Computed values

monoclinic P21/c HfO2 with 6.25% cation-site Ca doping and 3.12% of O sites vacant for charge compensation, Hf30Ca2O62 SQS supercell, one configuration, matched to the polar phase's (001) plane at +2% biaxial strain, own lowest-energy orientation by PBEsol (remark: not checked against measurements) -> mean strain-clamped static permittivity, electronic plus ionic 17.8, εr,⊥ (static, clamped), long axis and twofold axis in the film's plane 19.9, tr(ε∞)/3 4.80, lowest principal static κ at fixed strain 15.4, middle eigenvalue of the static dielectric tensor at fixed strain 18.1, highest principal static k value at fixed strain 19.9